Task: estimate the mBEEF result for MgZn2S2Te [P3m1].
Answer: electron effective mass 0.22 m_e

Q: What does DFT (PBEsol) give for BeZn2S3 [P3m1, no. 156]?
A: The electron effective mass is 0.22 m_e.